Calculated properties

The Rh_i defect in 4H-SiC (4H polytype, charge +3, atom: Rh with 6 C at 2.16 to 2.20 Å and 6 Si at 2.18 to 2.67 Å, part of the defect) was studied in PBEsol ΔSCF on r²SCAN geometries (remark: such values missed their lab check, which had only other elements; less sure, as charge may have moved towards the hole), where its ΔE_B(Rh 3d) relative to Rh_i (q = -1) equals 3.86 eV.